DFT results

According to DFT (PBEsol), ZrNiSi<sub>2</sub> in Pmn2<sub>1</sub> has a cell parameter a of 3.848 Å, a b of 5.639 Å, a unit-cell parameter c of 5.173 Å, a theoretical density of 6.097 g cm⁻³, an average nearest-neighbor distance ⟨d<sub>NN</sub>⟩ of 2.442 Å and a smallest interatomic separation of 2.343 Å.